With r2SCAN+rVV10, we obtain for a surface Ru atom (bonded to 9 Ru, and to Cl and Ti of the adsorbate; 0.1 Å above the adsorbate-free surface's top heavy atom; one of 2 alike) beside the adsorbed product of the step TiCl3* → TiCl2* + Cl* (earlier: TiCl4 dissociates at its bond to Cl) on Ru(0001) (clean surface) (coverage 0.99 per nm²) (remark: the product may have lower forms) a min. Ru-Ru bond distance of 2.61 angstrom, a maximum Ru–Ru bond length of 2.75 angstrom, a bond length between surface Ru and adsorbate Cl of 2.51 angstrom and a bond length between surface Ru and adsorbate Ti of 2.97 angstrom.